DFT results

V_O–2H complex near the a-Al2O3/β-Ga2O3(-201) interface, 3.3 Å deep, β-Ga2O3 side of interface 1 by DFT (r2SCAN) (remark: one site in one model; includes a wider rearrangement of the stack; its depth differs with its charge; not checked against measurements) => binding energy (positive if bound) relative to 2 separate atoms of interstitial H 4.3 Å into the β-Ga2O3 (Fermi level at mid-gap of β-Ga2O3) 0.01 eV, binding energy (positive if bound) relative to 2 separate atoms of interstitial H 4.3 Å into the β-Ga2O3 (Fermi level at the CBM of β-Ga2O3) 1.25 eV